[r²SCAN] Nb12CrAl5C6 in P-62m: K_0 = 177 GPa
[r²SCAN+rVV10] CrTa7Nb8S8 in P4mm: K_0 = 108 GPa
[PBEsol] LuVGe in I4/mmm: K_0 = 113 GPa
[r²SCAN+U] MnAlB3O7 in C2/m: K_0 = 209 GPa
[r²SCAN+rVV10] MgBe8C3N2 in P-3m1: K_0 = 202 GPa
[PBEsol] Ti3Fe4Ge6 in P2_1/m: K_0 = 139 GPa
[r²SCAN] HgSnAs2 in I-42d: K_0 = 55 GPa
[r²SCAN+U] Ba2SrY2Cu2PtO10 in C2/m: K_0 = 116 GPa